r2SCAN+rVV10 run on C22H20N4O6 (space group P-1, no. 2) finished: mean Bader basin volume (C) = 9.3 Å³, mean Bader basin volume (H) = 5.1 Å³, mean Bader basin volume (O) = 17.7 Å³, mean Bader basin volume (N) = 14.4 Å³
r2SCAN+rVV10 run on BaNpS3 (space group Pnma) finished: mean Bader basin volume (Ba) = 27.4 Å³, mean Bader basin volume (Np) = 18.8 Å³, mean Bader basin volume (S) = 30.7 Å³
r2SCAN+U run on Na3Fe5O9 (space group C2/c, no. 15) finished: mean Bader basin volume (Na) = 8.6 Å³, mean Bader basin volume (Fe) = 9.2 Å³, mean Bader basin volume (O) = 15.9 Å³
r2SCAN+U+rVV10 run on BaHgMnCl4 (space group P21/m, no. 11) finished: mean Bader basin volume (Ba) = 26.6 Å³, mean Bader basin volume (Hg) = 39.9 Å³, mean Bader basin volume (Mn) = 12.9 Å³, mean Bader basin volume (Cl) = 31.8 Å³